Computed values

Cu3In2AlO6 [C2/m], +2% uniaxial strain along [100], other dimensions held by optB88-vdW → strain energy 5.381 meV atom⁻¹, longitudinal stress in uniaxial tension (+) or compression (−) 6.545 GPa
monoclinic Al₂Ga₂InAs₅ [Cm, No. 8], -2% [010] uniaxial strain by PBE → lattice parameter a 13.69 Å, lattice constant b 4.041 Å, lattice constant c 10.14 Å, calculated density 4.623 g/cm3, ⟨dNN⟩ 2.494 Å, shortest As–X distance (X in the first shell) 2.469 Å
Ti6NbN7 [R-3m], -1.5% uniaxial strain along [0001] by r2SCAN → computed band gap Eg 0.00 eV
defect chalcopyrite zinc gallium selenide, -2% equibiaxial strain in (001) by PET-OMat-S (machine-learned potential) → strain energy 3.592 meV atom⁻¹, average in-plane normal stress (+ tensile, − compressive) -1.171 GPa
orthorhombic Pb₂MgS₂Se [Imm2, No. 44] by PBEsol → CBM effective mass 0.22 mₑ
tetragonal TiHfSr₂O₆ [I4/m, No. 87], -1.5% equibiaxial strain in (001) by CHGNet 0.3.0 (machine-learned potential) → mean atomic volume 12.8 Å3/atom
monoclinic AlGa₃O₆ [Cm, No. 8], shear strain of +1.5% between the [100] and [010] directions by PBEsol → hole eff. mass (directional harmonic avg.) 2.931 mₑ, strain energy 0.652 meV atom⁻¹, shear stress component 1.380 GPa
PdAuSn8 [C222], +1.6% uniaxial strain along [010] by r2SCAN → mean atomic volume 24.9 Å3/atom
CsCl-type cesium auride [Pm-3m, No. 221], -2.4% [001] uniaxial strain by PBE+D4 (remark: without LO-TO splitting) → highest phonon wavenumber at q = 0 (without LO–TO splitting) 58 cm⁻¹
hexagonal TiPt₆Si₂ [P-62m, No. 189] by PET-OMAD-S (machine-learned potential) → bulk modulus K 216 GPa
PdPtNi2Si4 [Pm], +1.5% uniaxial strain along [010] by r2SCAN → longest center-to-vertex distance in the Si coordination polyhedron 2.726 Å, avg. transverse strain εT -0.579 %
trigonal GeBiSb₃Te₇ [P3m1, No. 156], +1% equibiaxial strain in (0001) by rev-vdW-DF2 → mean atomic volume 32.3 Å3/atom
rhombohedral GaInN₂ [R-3m, No. 166] by PET-OMAD-S+D3(BJ) (machine-learned potential) → mean atomic volume 10.8 Å3/atom
hexagonal CuLiS [P6₃/mmc, No. 194], +3% equibiaxial strain in (0001) by PBE → hole eff. mass (directional harmonic avg.) 0.262 mₑ, strain energy 17.24 meV atom⁻¹, average in-plane normal stress (+ tensile, − compressive) 5.707 GPa
CoNi2Si6 [Cmmm] by LDA (remark: doubtful) → density of states within about 0.4 eV of the Fermi energy 0.155 states/eV per atom
monoclinic SbNiTe₃ [C2/m, No. 12], at p = 4.5 GPa by r2SCAN+rVV10 → mean atomic volume 25.2 Å3/atom